Calculated properties

## hexagonal close-packed Ru, (0001) slab, 10.7 Å film
r2SCAN results
surface energy: 2.84 J/m^2

## Mg<sub>2</sub>La (I4<sub>1</sub>/amd, No. 141)
PBE results
lattice parameter a: 6.218 Å
c: 8.767 Å
D<sub>calc</sub>: 3.675 g cm⁻³
mean NN distance: 3.282 Å
average nearest-neighbor distance around La (CN = 16): 3.682 Å
measured: Mg2La (Fd-3m): density = 3.677 g/cm³

## WGeSi (I4mm), (110) surface, 4.6 Å film
PBE results
remark: doubtful: it includes the strain energy of another functional's geometry
surface energy: 1.84 J/m^2

## sudovikovite (PtSe<sub>2</sub>), P replacing Se (PSe), 16.7% P
LDA results
remark: doubtful: the average over energy may be far from the value at the Fermi level itself, and can even change the other way
D(E) averaged from about 0.4 eV below to about 0.4 eV above E<sub>F</sub>: 0.250 states/eV per atom